Simulation summary

Sc3FeC4 [Immm] | DFT (r2SCAN) | Re εr at 633 nm wavelength: 4.1 | absorptive part ε2 of the complex permittivity for 633 nm light: 16
FeGe2 [C2/m] | DFT (r2SCAN) | shear modulus: 73.1 GPa | Young modulus: 178 GPa | Poisson ratio (ν): 0.22 | D_calc: 7.57 g/cm³ | bulk modulus: 102 GPa | AU: 0.92; vs expt.: FeGe2 (tetragonal, I4/mcm): density 7.7 g/cm³
La3MgAg2 [P4/mmm] | DFT (r2SCAN) | (ρλ)_max (worst transport axis): 19.1 ×10⁻¹⁶ Ω m² | degree of spin polarization of the current: -7 %
Ho2Ti2O7 pyrochlore | DFT (r2SCAN) | energy spacing of the two uppermost valence bands: 0.00 eV
Sr2Ni5Zn12 [R-3m] | DFT (r2SCAN) | nearest-neighbour Ni–Ni distance: 2.47 Å | Ni–Zn nearest-neighbor distance: 2.48 Å | Sr–Ni nearest-neighbor distance: 3.12 Å
LiLa2IrO6 [P21/c] | DFT (r2SCAN) | shear modulus: 51.3 GPa | Young modulus: 133 GPa | Poisson ratio (ν): 0.29 | D_calc: 7.72 g/cm³ | bulk modulus: 102 GPa | AU: 0.88
YPt6Cu [P4/mmm] | DFT (r2SCAN) | average QTAIM charge of Y: 1.80 e | average QTAIM charge of Pt: -0.38 e | average QTAIM charge of Cu: 0.49 e
CaHF [F-43m] | hybrid DFT (HSE06) | computed band gap: 6.18 eV
Nb5B2S2 [Cmce] | DFT (r2SCAN) | average Bader volume per Nb atom: 13.5 Å^3 | average Bader volume per B atom: 11.0 Å^3 | average Bader volume per S atom: 17.9 Å^3
YSc2Ni [Immm] | DFT (r2SCAN) | ΔEf: -0.17 eV per atom
Fe3O2(PO4)2 [P21/c] | r2SCAN+U | bulk modulus K: 111 GPa
Ba8Ag3Au [R-3m] | r2SCAN+rVV10 | computed band gap with SOC: 0.00 eV
Hf3Nb2Ir3 [P63/mcm] | DFT (r2SCAN) | nearest-neighbour Nb–Nb distance: 2.62 Å | Nb–Ir nearest-neighbor distance: 2.76 Å | Hf–Ir nearest-neighbor distance: 2.81 Å
Zn(N3)2 [P21/c] | r2SCAN+rVV10 | pressure coefficient of the band gap dE_g/dP: -16.0 meV/GPa | computed hydrostatic deformation potential of the gap (dE_g/dlnV): 0.44 eV | computed rate of change of the minimum vertical gap with the natural logarithm of volume: 0.27 eV | bulk modulus: 27.6 GPa
Cu2ZrTeSeS [C2/m] | DFT (r2SCAN) | ΔEf: -0.84 eV per atom
Cu3Co3Te8 [R-3m] | DFT (r2SCAN) | average QTAIM charge of Cu: 0.19 e | average QTAIM charge of Co: 0.19 e | average QTAIM charge of Te: -0.14 e